DFT results

r2SCAN gives Pt$_2$W$_4$C$_3$ (P6$_3$/mmc) a formation enthalpy of -0.09 eV per atom.
HSE06 gives Mg2SnGeP4 (I-4) a formation enthalpy of -0.38 eV per atom.
PBEsol gives SnB3O6 (Pa-3) a formation enthalpy of -2.13 eV per atom.
r²SCAN+rVV10 gives MgCuSi$_3$N$_5$ (Cc) a formation enthalpy of -1.05 eV per atom.